Calculated properties

Compound & Space group & Method & Result \\
\hline
PbTi$_4$S$_8$ & R$\bar{3}$m & r²SCAN & occupied S 3p band center relative to the Fermi level -3.76 eV \\
CoPtZnGa & F$\bar{4}$3m & r²SCAN & maximum integrated spin magnetization within an atomic sphere 1.54 Bohr magnetons \\
K2Mo3As3 & P-6m2 & r²SCAN+rVV10 & incompressibility 44 GPa \\
La$_{16}$Ni$_8$O$_{33}$ & I$\bar{4}$ & r²SCAN+U & avg. Bader charge (La) 2.10 e; avg. Bader charge (Ni) 1.32 e; avg. Bader charge (O) -1.34 e \\